{"formula": "NH adsorbed on bare Ru(0001)", "case": "coverage 0.99 per nm², intact", "xc": "r2SCAN+rVV10", "E_def(surface) [eV]": 0.28, "molecular deformation energy on adsorption [eV]": 0.01, "interaction energy between the deformed adsorbate and the deformed surface [eV]": -5.57, "E_ads,nl (nonlocal dispersion part of the adsorption energy) [eV]": -0.16, "ΔZPE of adsorption [eV]": 0.19, "largest harmonic wavenumber of the adsorbed species [cm-1]": 3456}
{"formula": "gaseous Hf(NEtMe)3", "case": "name: tris(ethylmethylamido)hafnium", "xc": "ωB97M-V//ωB97X-D3(BJ)", "remark": "more diffuse functions might bind the anion more", "contribution of hafnium 5d atomic orbitals to the molecular orbital holding the excess electron in the relaxed anion [%]": 50, "contribution of hafnium 6s atomic orbitals to the molecular orbital holding the excess electron in the relaxed anion [%]": 35, "residual weight of the relaxed anion's extra-electron orbital after projecting out the occupied free-atom shells [%]": 7, "rms radius of the anion orbital holding the extra electron after geometry relaxation [Å]": 2.5}
{"formula": "H_i defect in amorphous Ga-Zn oxide, cation ratio Ga:Zn = 2:1", "case": "number of atoms: 168, sample index: 8, Fermi level: CBM, reference: ½H2", "xc": "HISS", "remark": "a learned potential made the glass; the activation energy is too high, to judge by measurements", "ΔE_f(min) + ΔE_m(long-range) for charge state +1 [eV]": 1.67}
{"formula": "bare Mo(110)", "case": "surface Mo atom (bonded to 10 Mo, and to S of the adsorbate; level with the adsorbate-free surface's top heavy atom; one of 2 alike) beside the adsorbed product of the step EtSH → SEt* + H* (EtSH dissociates at a bond to H), coverage 0.89 per nm²", "xc": "r2SCAN on r2SCAN+rVV10 geometries", "remark": "the product may have lower forms", "initial-state Bader charge of Mo (no core hole) [e]": 0.13, "final-state partial charge on Mo from Bader analysis, including the charge of the core hole [e]": -0.32}
{"formula": "Si (Fd-3m) with In on 0.463% of the Si sites (2.3×10²⁰ cm⁻³)", "case": "periodic array of neutral dopants, at the undoped r2SCAN lattice, no spin-orbit coupling", "xc": "TASK on r2SCAN geometries", "remark": "not checked against measurements", "host-core-aligned shift of the valence band maximum (VBM) with doping [eV]": 0.089, "unfolded spectral weight of the valence band maximum [%]": 87, "In contribution to the valence band maximum [%]": 4.5, "change in CBM energy due to doping, with the host atom cores as reference [eV]": 0.016, "unfolded weight at the conduction band edge E_c [%]": 99, "CBM weight on In [%]": 0.4}
{"formula": "gaseous InMe(OAc)", "case": "name: (acetato)(methyl)indium", "xc": "ωB97M-V//ωB97X-D3(BJ)", "remark": "not checked against measurements", "vertical ionisation energy (VIE) [eV]": 7.59, "adiabatic ionisation energy [eV]": 6.46, "EA_vert [eV]": 1.28, "AEA [eV]": 1.79, "anion VDE [eV]": 2.28}
{"formula": "amorphous In-Ga-Zn oxide (In:Ga:Zn = 10:1:1)", "case": "O atom (neighbours In at 2.11 Å (which has 5 O), In at 2.15 Å (5 O), In at 2.18 Å (6 O), In at 2.35 Å (6 O)), defect-free, quenched sample 4, 1 eV broadening, energy scale calibrated to ZnO's measured peak", "xc": "r2SCAN with half a core hole", "remark": "such values missed their lab check; a learned potential made the glass", "onset energy of the oxygen K-edge NEXAFS spectrum at the 0.25 Mb level [eV]": 531.06, "O K-edge XAS intensity-weighted average energy (IWAE, 528–548 eV) [eV]": 538.81, "oxygen K-edge absorption peak energy (1st of 2 peaks) [eV]": 533.2, "E_peak (O K-edge XAS, 2nd of 2 peaks) [eV]": 540.3}
{"formula": "Mo3Si", "sg": "Pm-3n", "case": "(110) face, outer planes as cut: Mo2/Mo2/Si2/Mo2 at depths of 0.0/0.9/1.7/2.6 Å", "xc": "rev-vdW-DF2", "remark": "not checked against measurements", "workfunction [eV]": 4.84}
{"formula": "O vacancy near the interface of HfO2/SiO2 on the (001) surface of Si", "case": "0.2 Å into the Si from interface 4, the lower (001) face of Si against SiO2, at a site bonded to 2 Si", "xc": "HISS", "remark": "one site in one model; one charge is only metastable; the same calculation in HSE06 missed its lab check", "defect level (0/-1) above E_V of silicon [eV]": 2.97, "defect level (0/-2) above E_V of silicon [eV]": 2.32, "defect level (-1/-2) above E_V of silicon [eV]": 1.68}
{"formula": "a-Si3N4 with 4.3 NH2/nm² and 4.3 NH/nm²", "case": "reaction N-H* + Ru(tmm)(CO)3 → N-Ru(CO)3(tmm·H)* (Ru(tmm)(CO)3 = tricarbonyl(trimethylenemethane)ruthenium) at a full inhibitor layer of butanoic acid (bound by nPrCOOH + NH2* → C4H7O2* + NH3; 4.3 per nm²), surface cell area 1.16 nm², p = 10 Pa", "xc": "transition-state theory on optB88-vdW//r2SCAN+rVV10", "remark": "not checked against measurements; from a constrained structure, not a true saddle; its edge-sharing tetrahedra may be unusually reactive; one patch of a glass that a learned potential made; the slab has a lower form; the true top may be higher; with estimated vibrations", "log10[k(250 °C)/s⁻¹] for the adsorbed precursor state reacting": -11.0}
{"formula": "dissociation of adsorbed AlH2Br into AlH2* and Br* on Al-terminated Al3Ti(110)", "xc": "optB88-vdW//rev-vdW-DF2", "remark": "the same calculation in rev-vdW-DF2 missed its lab check; the top lies below the separated reactants or products", "barrier height from the adsorbed reactant to the transition state [eV]": 0.21, "transition-state energy relative to the gas-phase reactant [eV]": -1.69}
{"formula": "HfZrO4", "sg": "Pc", "case": "carbon-for-oxygen substitution adjacent to a hydrogen interstitial defect, polar orthorhombic phase, Hf and Zr in alternate (001) planes, charge 0, spin 1/2, on the O site with 2 Hf and 1 Zr at a mean 2.11 Å, about C1 symmetry, nucleus: O with 2 Zr at 2.03 to 2.14 Å and 1 Hf at 2.18 Å, 2.76 Å from the atom with the most spin", "xc": "DD-PBE0 on HSE06 geometries", "remark": "this charge is never the stable one", "isotropic ¹⁷O HFCC [MHz]": -12.5, "¹⁷O axial hyperfine parameter b with A∥ = a + 2b [MHz]": -6.72, "nuclear quadrupole coupling constant of ¹⁷O [MHz]": 1.36, "spin density integrated over the atom's Voronoi cell [electrons]": 0.044}
{"formula": "wurtzite AlN", "sg": "P63mc", "case": "O on N's site next to Si on Al's site, charge 0", "xc": "r2SCAN meta-GGA", "Q_Al (Bader, single atom at r = 2.1 Å from the defect centre) [e]": 2.41, "Q_Al (Bader, single atom at r = 2.2 Å from the defect centre) [e]": 2.41, "Q_Al (Bader, single atom at r = 2.3 Å from the defect centre) [e]": 2.41, "Q_N (Bader, single atom at r = 2.6 Å from the defect centre) [e]": -2.38, "Q_N (Bader, single atom at r = 2.7 Å from the defect centre) [e]": -2.38, "Q_N (Bader, single atom at r = 2.8 Å from the defect centre) [e]": -2.41}
{"formula": "gas-phase adduct of WO2Cl2 with CH3OH preceding protonolysis to WO2(CH3O)Cl and HCl", "case": "2S+1 = 1", "xc": "ωB97X-D3(BJ)", "S − ΣS(free reactants) at 298 K, 1 bar [J/(mol K)]": -157.1, "sum of Hirshfeld charges on the atoms of the first reactant [e]": -0.26}
{"formula": "Mo(NH2)F3* decomposition to Mo(NH2)F2* + F* over Mo/N-terminated β-Mo2N(001)", "xc": "harmonic transition-state theory on r2SCAN+rVV10//rev-vdW-DF2", "remark": "the same calculation in rev-vdW-DF2 missed its lab check on barriers; may include the slab's own magnetism; an earlier saddle may be higher", "log10 of the forward rate constant in s⁻¹ at 200 °C": 1.1, "log10 of the forward rate constant in s⁻¹ at 300 °C": 3.2, "log10 of the forward rate constant in s⁻¹ at 400 °C": 4.7}
{"formula": "Si0.5Ge0.5(100)-(2×1), with one H on each dimer atom", "case": "reaction Mo(CO)6 → Mo(CO)5* + CO, 1.22 nm² cell, gas at 10 Pa", "xc": "transition-state theory on ωB97M-V//r2SCAN+rVV10", "remark": "not checked against measurements; one random arrangement of the alloy", "Arrhenius activation energy for desorption of the gaseous product at 250 °C [eV]": 0.15, "log10(k_des/s⁻¹) of the gaseous product at 250 °C": 12.4}